DFT results

| formula | space group | theory | remark | heat of formation [eV atom⁻¹] |
|---|---|---|---|---|
| Bi1 Ga1 Ge1 Se4 | I4̄m2, tetragonal | DFT (PBE) | doubtful: it includes the strain energy of another functional's geometry | -0.2 |
| Cu1 S1 Se1 | Pca2₁, orthorhombic | WC | - | -0.2 |
| NaAg2PS4 | P-42c | DFT (PBE) | doubtful: it includes the strain energy of another functional's geometry | -0.4 |
| Na1 S3 Ta1 | R3c, rhombohedral | vdW-DF-cx | - | -1.2 |
| Ge1 N4 Si1 Zr1 | Cm, monoclinic | DFT (PBEsol) | - | -0.7 |
| Be1 In1 N1 | Cmce, orthorhombic | DFT (PBEsol) | - | -0.4 |
| PdCoNi2 | P-6m2 | PET-OMat-S (machine-learned potential) | - | 0.1 |
| Al3 B5 N6 P2 | P3m1, trigonal | rVV10 | - | -0.3 |
| MoSnS4 | Cmmm | DFT (r2SCAN) | doubtful: it includes the strain energy of another functional's geometry | -0.4 |
| SnZnO2 | P4/nmm | rev-vdW-DF2 | - | -1.3 |
| C5 W6 | C2/m, monoclinic | SCAN | doubtful: it includes the strain energy of another functional's geometry | 0.2 |
| Ge1 Se1 Sn2 Te2 | P3m1, trigonal | DFT (PBE) | - | -0.3 |